Formula & Symmetry & Functional & Modulus of rigidity [GPa] & Young modulus [GPa] \\
\hline
Ni5Zn3Ga2 intermetallic & R-3m, No. 166 & DFT (r2SCAN) & 37 & 105 \\
Ba2Ac3AsS4 & I4/mmm, No. 139 & DFT (r2SCAN) & 33 & 85 \\
yttrium copper oxide YCu31O48 & R3, No. 146 & r2SCAN+U & 90 & 234 \\
silver zinc tin sulfide Ag2ZnSnS4 & I-4, No. 82 & DFT (r2SCAN) & 17 & 47 \\